{"formula": "InAl4P4As", "sg": "R3m", "xc": "DFT (r2SCAN)", "lowest optical phonon at the zone centre (negative if imaginary) [cm⁻¹]": 51.84, "mean lattice thermal conductivity at 300 K [W/(m K)]": 37.50, "lattice thermal conductivity across the c axis at 300 K [W/(m K)]": 48.13, "mean lattice thermal conductivity at 300 K with a single isotope of each element [W/(m K)]": 37.56}
{"formula": "Hf2ZrTi3N6 (hafnium zirconium titanium nitride)", "sg": "C2/m, No. 12", "case": "under an applied pressure of 6 GPa", "xc": "DFT (r2SCAN)", "lattice constant a [Å]": 5.372, "lattice constant b [Å]": 9.306, "lattice constant c [Å]": 5.324, "density [g/cm³]": 8.954, "mean distance to the nearest neighbour [Å]": 2.155, "shortest distance from N to its first shell of neighbours [Å]": 2.131}